PBE run on V₂PbGe (Pmmm) finished: density of states within about 0.2 eV of the Fermi level = 0.901 states/eV per atom, mean Fermi velocity = 3.359 10⁵ m/s
vdW-DF-C09 run on TaNbC₂ (P3m1), on the lattice of TaNbN2 finished: density of states within about 0.2 eV of the Fermi level = 0.666 states/eV per atom, mean Fermi velocity = 3.849 10⁵ m/s
PBE+D3(BJ) run on Zr2TiSSe5 (Cm), at 2 GPa finished: density of states within about 0.2 eV of the Fermi level = 0.173 states/eV per atom
PBE run on PtNi₃Ge₂Si₂ (Pm), -3% uniaxial strain along [001] finished: density of states within about 0.2 eV of the Fermi level = 0.302 states/eV per atom, energy relative to the unstrained cell = 5.259 meV/atom, uniaxial stress, positive in tension = -3.978 GPa
r²SCAN+rVV10 run on In₃Te₂S (I4/mmm), at 3 GPa finished: density of states within about 0.2 eV of the Fermi level = 0.385 states/eV per atom
PBEsol run on ZrMoN2 (P-6m2), at 10 GPa finished: density of states within about 0.2 eV of the Fermi level = 0.533 states/eV per atom, mean Fermi velocity = 2.746 10⁵ m/s
WC run on B2 ZnY finished: density of states within about 0.2 eV of the Fermi level = 1.141 states/eV per atom, mean Fermi velocity = 2.923 10⁵ m/s
PBE+SOC run on In₂BAs₃ (P3m1), on the lattice of Ga2BAs3 finished: density of states within about 0.2 eV of the Fermi level = 0.073 states/eV per atom
rev-vdW-DF2 run on Mn₅FeSn₂ (Amm2), +1.2% biaxial strain in the (010) plane finished: density of states within about 0.2 eV of the Fermi level = 0.906 states/eV per atom, spin polarisation near the Fermi level = 8.79 %, largest spin moment on one atom = 1.773 μB
revPBE run on trinickel silicide (Pm3̄m) (remark: doubtful) finished: density of states within about 0.2 eV of the Fermi level = 0.464 states/eV per atom
PBE run on Ru₂CoNiAl₄ (R3̄m) finished: density of states within about 0.2 eV of the Fermi level = 0.207 states/eV per atom
revPBE run on Nb₃W₂Mo (P3m1), +1.6% uniaxial strain along [11-20], other dimensions held finished: density of states within about 0.2 eV of the Fermi level = 0.680 states/eV per atom
PBE run on TiTaC₂ (R3̄m), +1% biaxial strain in the (0001) plane finished: density of states within about 0.2 eV of the Fermi level = 0.297 states/eV per atom, mean Fermi velocity = 6.658 10⁵ m/s
PBE run on Mn2SbCd (P-6m2) finished: density of states within about 0.2 eV of the Fermi level = 0.851 states/eV per atom, mean Fermi velocity = 3.224 10⁵ m/s, spin polarisation near the Fermi level = -40.83 %, largest spin moment on one atom = 3.575 μB
PBE+D3(BJ) run on LuLaTe6 (Amm2), +2.4% uniaxial strain along [100], other dimensions held finished: density of states within about 0.2 eV of the Fermi level = 0.273 states/eV per atom, energy relative to the unstrained cell = 4.968 meV/atom, uniaxial stress, positive in tension = 2.188 GPa
LDA run on Fe (Fm-3m) (remark: doubtful) finished: density of states within about 0.2 eV of the Fermi level = 1.569 states/eV per atom, mean Fermi velocity = 3.890 10⁵ m/s, shear modulus (Hill average) = 199.6 GPa, Young's modulus (Hill average) = 501.7 GPa, elastic constant C11 = 505.0 GPa, elastic constant C12 = 263.4 GPa; vs observed: Fe (Im-3m): shear modulus = 81.6 GPa (293 K, soft); Fe (bcc, Im-3m): Young's modulus = 211.4 GPa
PBE run on Sc₃YN (Pm3̄m) finished: density of states within about 0.2 eV of the Fermi level = 1.722 states/eV per atom, Drude plasma energy (mean over directions) = 4.001 eV, resistivity times mean free path, ρλ (mean over directions) = 8.042 10⁻¹⁶ Ω m²
r²SCAN run on potassium hexachlorotantalate(IV) (Fm3̄m), +3% uniaxial strain along [110], other dimensions held finished: density of states within about 0.2 eV of the Fermi level = 0.865 states/eV per atom, energy relative to the unstrained cell = 1.669 meV/atom, uniaxial stress, positive in tension = 0.755 GPa
PBEsol run on PdPt (P4/mmm), on the lattice of PdNi finished: density of states within about 0.2 eV of the Fermi level = 1.309 states/eV per atom, mean Fermi velocity = 4.477 10⁵ m/s, shear modulus (Hill average) = 140.8 GPa, Young's modulus (Hill average) = 388.4 GPa, elastic constant C11 = 692.1 GPa, elastic constant C12 = 405.1 GPa
LDA run on TaMo₃N₄ (P2/m), +2.25% uniaxial strain along [001], other dimensions held finished: density of states within about 0.2 eV of the Fermi level = 0.509 states/eV per atom
PBEsol run on WCo (P6̄m2), on the lattice of WRu finished: density of states within about 0.2 eV of the Fermi level = 1.033 states/eV per atom, mean Fermi velocity = 3.472 10⁵ m/s, spin polarisation near the Fermi level = -14.81 %, shear modulus (Hill average) = 28.92 GPa, Young's modulus (Hill average) = 82.06 GPa, elastic constant C11 = 243.6 GPa
vdW-DF-C09 run on Au₃Cd (Pm3̄m), at 6 GPa finished: density of states within about 0.2 eV of the Fermi level = 0.290 states/eV per atom
LDA run on Ag₃Sn (P6̄m2), at 5 GPa finished: density of states within about 0.2 eV of the Fermi level = 0.260 states/eV per atom, mean Fermi velocity = 12.35 10⁵ m/s
PBE+D3(BJ) run on gallium(III) arsenide (P6₃/mmc) finished: density of states within about 0.2 eV of the Fermi level = 0.419 states/eV per atom, mean Fermi velocity = 8.896 10⁵ m/s